Calculated properties

[r2SCAN] TiAu4Ag (space group C2/m, No. 12): lowest optical-branch frequency at the BZ center (negative for an imaginary mode) = 22.96 cm⁻¹
[r2SCAN] PdAu2In (space group Fm-3m, No. 225): average volume per atom = 17.6 Å³/atom
[MACE-MPA-0 (machine-learned potential)] Pb4ZnS3Se2 (space group I4mm, No. 107): lowest optical-branch frequency at the BZ center (negative for an imaginary mode) = -111.8 cm⁻¹
[HSE06] CaMg2As2 (space group P-3m1): theoretical E_gap = 1.93 eV
[HSE06+BSE] 2H-carborundum, sheared by +3% between the [1-100] and [0001] axes: refractive index at λ = 589 nm from the Bethe–Salpeter equation = 2.698 [lab value: unstrained SiC (2H, P63mc): refractive index 2.6686 (at 500 nm)]
[r2SCAN+rVV10] Al6Sn5 (space group R-3c): average electron effective mass = 0.19 m_e
[HSE06] elemental gallium (Ga) (space group R-3m, No. 166), at 3 GPa: electronic density of states near the Fermi level (within about 0.4 eV) = 0.160 states/eV per atom
[r2SCAN] K2Tl2Se3S (space group Fmm2, No. 42): density = 5.441 g cm⁻³, average nearest-neighbor distance = 2.843 Å, unit cell dimension a = 7.083 Å, lattice constant b = 11.37 Å, c-axis length = 11.46 Å, mean Se–neighbor distance (2 nearest neighbors) = 2.694 Å
[HSE06] SrInFeF6 (space group P3m1, No. 156), fixed BaInFeF6 cell: theoretical E_gap = 2.31 eV
[PBEsol] ordered Mg0.2Zn0.8O (space group C2/m, No. 12): elastic Debye temperature θ_D = 545.2 K
[r2SCAN] La2ScRhZn2 (space group I4/mmm, No. 139): enthalpy of formation = -0.43 eV atom⁻¹
[PET-OMat-S (machine-learned potential)] PtCuZn4 (space group C2/m, No. 12): lowest optical-branch frequency at the BZ center (negative for an imaginary mode) = 72.42 cm⁻¹
[r2SCAN] nickel monosilicide (NiSi) (space group P63/mmc, No. 194): density = 4.780 g cm⁻³, average nearest-neighbor distance = 2.228 Å, unit cell dimension a = 3.953 Å, c-axis length = 4.457 Å, minimum Ni–neighbor distance d_min = 2.228 Å [lab value: NiSi (B31 (MnP type), Pnma): density 5.86 g/cm³]
[r2SCAN+D3(BJ)] Bi3AsSe6 (space group R3m, No. 160), (0001)-plane biaxial strain: +1%: unit cell dimension a = 4.088 Å, c-axis length = 57.25 Å, density = 7.068 g cm⁻³, average nearest-neighbor distance = 2.840 Å, distance from arsenic to the closest atom in its first coordination shell = 2.698 Å, distance from As to its farthest first-shell neighbor = 2.878 Å
[HSE06] V3Mo2 (space group R-3m), at 12 GPa: theoretical E_gap = 0.00 eV
[PBEsol] BaAg2Se2 (space group I4/mmm): average volume per atom = 23.8 Å³/atom
[r2SCAN] lithium triniobate (LiNb3O8) (space group Cm, No. 8): static relative permittivity = 28.7 [lab value: LiNb3O8 (P21/c): static permittivity 34 (ceramic, at microwave frequency)]
[r2SCAN] Rb2CaThO4 (space group P2/m), +3.6% biaxial strain in the (010) plane, other dimensions held (remark: without LO-TO splitting): top zone-centre optical mode = 504 cm⁻¹
[PBEsol] Mn2SnTe4 (space group Cmmm, No. 65) (remark: not the ground state): electronic density of states near the Fermi level (within about 0.2 eV) = 0.419 states/eV per atom, shear modulus (VRH average) = 24.69 GPa, VRH Young's modulus = 62.62 GPa, largest local spin magnetic moment μ_spin = 3.993 μ_B, isotropic Poisson ratio (VRH) = 0.268, isotropic aggregate V_P = 3.377 km s⁻¹
[WC] BeZnS2 (space group I-42d, No. 122): theoretical E_gap = 3.02 eV
[r2SCAN] Ca2HgZnSe4 (space group R3m, No. 160), fixed Ca2HgZnS4 cell: theoretical E_gap = 1.29 eV
[r2SCAN] lanthanum(III) sulfide (La2S3) (space group R-3, No. 148), fixed Lu2S3 cell: theoretical direct band gap = 2.449 eV [lab value: unstrained La2S3 (γ, Th3P4-defect structure, I-43d): optical gap 2.9 eV]
[r2SCAN+SOC] RbIrS2 (space group P-3m1, No. 164): average electron effective mass = 0.48 m_e
[MS1] ZrNi2Si2 (space group I4/mmm, No. 139): electronic density of states near the Fermi level (within about 0.2 eV) = 0.534 states/eV per atom